DFT results

Q: What does r2SCAN+rVV10 give for Pca2₁ HfO₂ with La on 6.25% and Ta on 6.25% of the cation sites (stress-free, one quasi-random Hf28La2Ta2O64 cell) (remark: not checked against measurements)?
A: The arithmetic mean of the Voigt and Reuss bulk moduli is 216 GPa and the G_H is 111 GPa.

Task: estimate the DFT (LDA) result for Pca2₁ ZrO₂ with Ga on 6.25% and Nb on 6.25% of the cation sites (stress-free, one quasi-random Zr28Ga2Nb2O64 cell) (remark: not checked against measurements).
Answer: arithmetic mean of the Voigt and Reuss bulk moduli 210 GPa and G_H 102 GPa

Task: estimate the DFT-HSE06 result for Hf₀.₅Zr₀.₅O₂:Ga (Pca2₁, 6.25% cation-site substitution, 1.56% of O sites vacant for charge balance) (stress-free, one quasi-random Hf15Zr15Ga2O63 cell) (remark: not checked against measurements).
Answer: arithmetic mean of the Voigt and Reuss bulk moduli 196 GPa and G_H 94 GPa

Task: estimate the DFT (LDA) result for ZrO₂:Sm (Pca2₁, 6.25% cation-site substitution, 1.56% of O sites vacant for charge balance) (stress-free, one quasi-random Zr30Sm2O63 cell) (remark: not checked against measurements).
Answer: arithmetic mean of the Voigt and Reuss bulk moduli 215 GPa and G_H 99 GPa

Task: estimate the DFT (LDA) result for polar orthorhombic (Pca21) ZrO2 with Al on 12.5% of the cation sites and Ta on 12.5% of the cation sites (stress-free, one quasi-random Zr24Al4Ta4O64 cell) (remark: not checked against measurements; uncertain, as one strain is very soft).
Answer: arithmetic mean of the Voigt and Reuss bulk moduli 189 GPa and G_H 88 GPa

Q: What does DFT (LDA) give for polar orthorhombic (Pca21) ZrO2 with Se on 6.25% of the anion sites (stress-free, Zr32O60Se4 cell) (remark: not checked against measurements)?
A: The arithmetic mean of the Voigt and Reuss bulk moduli is 198 GPa and the G_H is 86 GPa.

Q: What does r2SCAN+rVV10 give for Pca2₁ ZrO₂ with Sc on 3.12% and Nb on 3.12% of the cation sites (stress-free, one quasi-random Zr30ScNbO64 cell) (remark: not checked against measurements)?
A: The arithmetic mean of the Voigt and Reuss bulk moduli is 208 GPa and the G_H is 109 GPa.

Task: estimate the DFT-r2SCAN result for Hf₀.₅Zr₀.₅O₂:Be (Pca2₁, 9.38% cation-site substitution, 4.69% of O sites vacant for charge balance) (stress-free, one quasi-random Zr15Hf14Be3O61 cell) (remark: not checked against measurements).
Answer: arithmetic mean of the Voigt and Reuss bulk moduli 190 GPa and G_H 88 GPa

Q: What does DFT-r2SCAN give for polar o-Hf₀.₅Zr₀.₅O₂ with 3.12% of the cations replaced by Ge (stress-free, one quasi-random Zr16Hf15GeO64 cell) (remark: not checked against measurements)?
A: The arithmetic mean of the Voigt and Reuss bulk moduli is 202 GPa and the G_H is 105 GPa.

Task: estimate the DFT-PBEsol result for ZrO₂:Fe (Pca2₁, 18.8% cation-site substitution, 4.69% of O sites vacant for charge balance) (stress-free, one quasi-random Zr26Fe6O61 cell) (remark: not checked against measurements; the gap is narrow, which makes responses unsure).
Answer: arithmetic mean of the Voigt and Reuss bulk moduli 147 GPa and G_H 70 GPa

Q: What does DFT-PBEsol give for HfO₂:Ca (Pca2₁, 3.12% cation-site substitution, 1.56% of O sites vacant for charge balance) (stress-free, one quasi-random Hf31CaO63 cell) (remark: not checked against measurements)?
A: The arithmetic mean of the Voigt and Reuss bulk moduli is 214 GPa and the G_H is 106 GPa.

Task: estimate the DFT-r2SCAN result for polar orthorhombic (space group No. 29) HfO₂ co-substituted with Gd (12.5% of cation sites) and Ti (6.25% of cation sites) plus compensating O-site vacancies (3.12% of O sites) (stress-free, one quasi-random Hf26Gd4Ti2O62 cell) (remark: not checked against measurements; the polar phase is strongly distorted).
Answer: arithmetic mean of the Voigt and Reuss bulk moduli 210 GPa and G_H 94 GPa